Calculated properties

DFT (r2SCAN) gives an anti-CdCl2-type dicesium oxide(112̄0) slab (d_slab = 10.3 Å) a surface energy σ of 0.24 J/m^2.
optPBE-vdW predicts that an Al₅As₃Sb₂(1 0 0) slab (space group Imm2) (d_slab = 8.3 Å) (remark: doubtful: it includes the strain energy of another functional's geometry) has a surface energy σ of 0.73 J/m^2.
MACE-MPA-0 (machine-learned potential) gives a HfNbPd(1 0 0) slab (space group P4/nmm) (d_slab = 6.8 Å) a surface energy σ of 2.02 J/m^2.
DFT (r2SCAN) predicts that a Ta₃Ge₂(1 0 0) slab (space group P4/mbm) (d_slab = 10.2 Å) has a surface energy σ of 2.14 J/m^2.